Calculated properties

Compound & Space group & Functional & Remark & Energy relative to the Imma order [meV/atom] \\
\hline
Cs2Rb2TeSe & P2_1/m & r2SCAN50 & doubtful: it includes the strain energy of another functional's geometry & 0.509 \\